DFT results

* single Mo adatom on Ru(0001) with 0.25 ML Cr substituted into the top layer: RPBE (remark: the same calculation in r2SCAN+rVV10 missed its lab check on metal adatoms; the added element's arrangement is assumed) adsorption energy relative to the free atom (negative = bound) -4.930 eV
* GaCl3 on an amorphous InGaZnO4 film surface with [OH] = 6.9 nm⁻², coverage 0.86 per nm², reacted: split into GaCl2 (on O) and Cl (on Zn), 1 Ga-Cl bond opened: RPBE-D3//r2SCAN+rVV10 (remark: not checked against measurements; one small patch, and a learned potential made the glass; counts from the monomer, though the vapour can be largely dimers; the surface is metastable, as it has a lower form; other products may be lower) adsorption energy with surface reaction, referenced to the gas-phase molecule (exothermic negative) -2.06 eV
* dissociative electron attachment to gas-phase AsClBr yielding Cl⁻ and AsBr: ωB97M-V//ωB97X-D3(BJ) (remark: not checked against measurements) Eth (thermochemical, 0 K) -0.44 eV
* a free-standing (001) film of 8 cation layers cut from polar orthorhombic (Pca21) Hf0.5Zr0.5O2, polar axis c, Hf and Zr in alternate planes, bare, faces named by its polarization as cut: r2SCAN+rVV10 (remark: not checked against measurements; the film left that phase as it relaxed, and what it became depends on the search; the k-mesh can miss a band edge) ionization potential E_vac − E_VBM at the positively polarized surface 7.34 eV, VBM depth below the vacuum level of the negative polar face 7.50 eV, electron affinity χ of the positively poled surface 3.13 eV, electron affinity of the negative polar surface 3.29 eV, calculated VBM–CBM gap (counting any surface states) 4.21 eV
* hydrogen-terminated Si(001)-2×1 surface, reaction GeCl4(g) + H* → GeCl3* + HCl(g) (exchange with a surface group; the two bonds swap partners) at a surface Si atom, A = 2.36 nm² per surface cell: r2SCAN+rVV10 change in activation energy on including ZPE, with the adsorbed state as the initial state -0.09 eV, ZPE correction to the transition state energy, referenced to the separated reactants -0.08 eV, zero-point correction to E_ads before reaction 0.01 eV, ZPE contribution to the overall reaction energy, with reactants and products both at infinite separation -0.05 eV
* [ZrF7]³⁻(aq), capped octahedral, singlet: B3LYP-D4/C-PCM with no outer waters zero-point energy correction 29.9 kJ/mol, Zr–L sym. str. harmonic freq. 493 cm^-1, number of atoms coordinated to Zr 7
* the reaction C2H6* → C2H5* + H* on Mo(111): rev-vdW-DF2 (remark: not checked against measurements) ΔE_rxn (species adsorbed separately) -0.36 eV
* a-SiO2 (4.1 Si-CH3/nm²), etch step (*O)2Si(CH3)2 + H2O(g) → (*O)Si(CH3)2(OH) + *OH (H2O breaking the Si-O back bond), at the Si atom initially bonded to two O (1.64, 1.65 Å) and two C (1.84, 1.85 Å), 1.64 Å bond cleaved, 1.45 nm² surface cell: r2SCAN+rVV10 (remark: not checked against measurements; may include the release of crowding strain; one patch of a glass that a learned potential made; one site of one small amorphous model) product energy relative to the separated reactants -0.40 eV